## β-Si₃N₄, Znᵢ center, neutral
PBEsol results
remark: rough, as an atom is too loosely held to be harmonic
on-site IFC of Zn (softest axis): 0.6 eV/Å²
on-site force constant of Zn along the intermediate principal axis: 6.7 eV/Å²
on-site spring constant k_max of zinc in the direction of greatest stiffness: 6.7 eV/Å²